Calculated properties

Ti₃₂C₂₄N₈Cl (No. 8), spin-paired calculation / r2SCAN / formation energy -1.16 eV/atom
Ta₁₃W₃ (No. 38) / r2SCAN / formation energy -0.03 eV/atom
4Hb-TaS₂ / r2SCAN / formation energy -1.19 eV/atom; vs measured: TaS2 (phase not stated): formation enthalpy = -354 kJ/mol (298.15 K)
spinel ZnIn2O4 (Fd-3m) / PBEsol / formation energy -1.57 eV/atom
SrSc2O4 (Cmcm) / r2SCAN+rVV10 / formation energy -3.69 eV/atom
TiTa₃Nb₂ (No. 65) / r2SCAN / formation energy 0.04 eV/atom
Hg₈Cd₇TiO₁₆ (No. 12) / HSE06 / formation energy -0.85 eV/atom
Ba₃GeO₅ (No. 140) / r2SCAN / formation energy -2.74 eV/atom
ScNiIn (No. 51) / r2SCAN / formation energy -0.53 eV/atom
Fe₅Ge₂ (No. 166) / r2SCAN / formation energy 0.02 eV/atom
Sc₂Si₃O₉ (No. 193) / r2SCAN / formation energy -3.22 eV/atom
YMgRhIn₃ (No. 51) / r2SCAN / formation energy -0.59 eV/atom